Simulation summary

## bare tetragonal W2N(001), of the β-Mo2N type, etch step *W + *NH2 + HF(g) → *W-F + NH3(g) (HF turning NH2 into NH3; once the site has reacted with 2 HF), surface unit cell of 1.46 nm²
rev-vdW-DF2//r2SCAN+rVV10 results
remark: not checked against measurements; a better way to the gas may need less; its electronic state is in doubt; the surface is metastable, as it has a lower form
product desorption energy: 1.81 eV

## monoclinic HfO<sub>2</sub> (P2<sub>1</sub>/c), Ca<sub>Hf</sub>–Cu<sub>i</sub> pair, in the q = -1 charge state
r²SCAN results
O Bader charge (one atom, 3.9 Å from the defect center): -1.36 e
Hf Bader charge (one atom, 4.0 Å from the defect center): 2.64 e
O Bader charge (one atom, 5.0 Å from the defect center): -1.30 e

## ZB GaAs, Se<sub>As</sub>–V<sub>As</sub> pair, spin state with total moment 0 μB for defect charge +2 and 1 μB for defect charge +1
r2SCAN + one-dimensional multiphonon theory with HSE06 coupling results
remark: one charge is never the lowest (negative U); the pair isn't bound at some charges; the carrier changes its orbital on the way; one vibration describes it poorly; from an extrapolated curve; other routes probably dominate; such values missed their lab check badly, and real capture can be far faster
direct non-radiative multiphonon capture cross-section for electrons at 300 K, defect initially in charge state +2: 8.2e-15 cm²

## W (Pm-3n), Cr<sub>W</sub>, most favorable crystallographically distinct site
RPBE on r2SCAN geometries results
remark: not checked against measurements
solution energy of Cr relative to bulk Cr: 0.29 eV

## amorphous In-Ga-Zn oxide (In:Ga:Zn = 1:4:1), Zn atom (bonded to 3 O; to 4 O without the defect; 3.62 Å from the defect) at interstitial H (charge -1; as H on metal; nearest metals Zn at 1.8 Å, In at 1.9 Å, Ga at 2.9 Å, Zn at 2.9 Å and In at 3.1 Å)
r²SCAN results
remark: such values missed their lab check; a learned potential made the glass; usually not the lowest form at this charge
nuclear quadrupole coupling constant C_Q of ⁶⁷Zn: -46.6 MHz
EFG tensor asymmetry: 0.62

## amorphous InGaZnO4 with 6.9 OH per nm², band of the bend of OH bonded to Sn (one mode per cell) at the reacting site after the step O-SnMe3* + H2O → O-SnMe2(OH)* + CH4 (earlier: SnMe4 binds at O-H and loses Me as CH4), 1.2 nm² cell
GGA-PBEsol results
remark: such values missed their lab check in r2SCAN+rVV10; one small patch, and a learned potential made the glass; another conformer than in r2SCAN+rVV10; the product may have lower forms
harmonic vibrational frequency: 1170 1/cm

## gaseous Pd(allyl)F, name: (allyl)fluoropalladium
G0W0@ωB97X-D3(BJ)//ωB97X-D3(BJ) results
remark: not checked against measurements
IE of occupied level 13, numbered from the top with degenerate levels merged: 17.8 eV
IE of occupied level 14, numbered from the top with degenerate levels merged: 20.0 eV
IE of occupied level 15, numbered from the top with degenerate levels merged: 23.1 eV
IE of occupied level 16, numbered from the top with degenerate levels merged: 26.7 eV
IE of occupied level 17, numbered from the top with degenerate levels merged: 32.3 eV

## CuAu-I ordered InGaAs2 (P-4m2), interstitial Pt, an ordered alloy, in the lowest form on its migration path
r²SCAN results
remark: a rival form or path lies close; not checked against measurements
relaxation volume in charge state 0: 19.8 Å³

## bare hex-La<sub>2</sub>O<sub>3</sub>(0001), ordered monolayer of the phosphonic acid C10H6F17O3P (R-PO(OH)2 → RPO3H* + H*, R = 1H,1H,2H,2H-perfluorodecyl, H* on a surface anion), molecular coverage 2.99 nm⁻², 2 per periodic cell
r2SCAN+rVV10 on rev-vdW-DF2 geometries results
remark: this kind of calculation missed its lab check; such changes were mostly too negative; protons moved, so the layer isn't quite the equation's product; includes a rearrangement of the surface
work function shift ΔΦ on coating (vacuum-level step, excluding band bending): 1.30 eV

## RhF<sub>6</sub>(ads) on C<sub>2</sub>H<sub>5</sub>-precovered Rh(111) with a C<sub>2</sub>H<sub>5</sub> areal density of 5.0 × 10^14 cm⁻², 1.01 nm² surface supercell
rev-vdW-DF2 results
remark: this method missed its lab check on clean surfaces
E<sub>ads</sub> (negative if bound): -4.64 eV
change in adsorbate binding energy from the clean surface (positive = weakened, negative = strengthened): -0.56 eV

## detachment of acac from SiH<sub>3</sub> in SiH<sub>3</sub>OC(CH<sub>3</sub>)(CHC(CH<sub>3</sub>)(O))* on Ru(10-11), with both fragments remaining adsorbed, acac: acetylacetonate
harmonic transition-state theory on optB88-vdW//rev-vdW-DF2 results
remark: the same calculation in rev-vdW-DF2 missed its lab check on barriers; the path may rise further; it probably has a faster way to split; only an estimate, as no saddle converged
log10 of the reverse rate constant in s⁻¹ at 300 °C, per site at unit coverages: -13.9
log10 of the reactive uptake coefficient per gas-surface collision at T = 300 °C: 0.0

## bare θ-TaN(0001), ending in Ta, C atom (in C4H12NSi; bonded to 3 H and N; C-N 1.46 Å) of reacted SiMe2(NMe2)2 (split into C4H12NSi (on Ta) and C2H6N (on Ta)), adsorbed at a surface density of 1.12 × 10¹⁴ per cm²
RPBE ΔSCF on r2SCAN+rVV10 geometries results
remark: not checked against measurements; the surface is metastable, as it has a lower form; other products may be lower
vacuum-referenced C 1s binding-energy shift (work function of the adsorbate-free surface added) vs. gas-phase SiMe2(NMe2)2 (C bonded to 3 H and N): -0.35 eV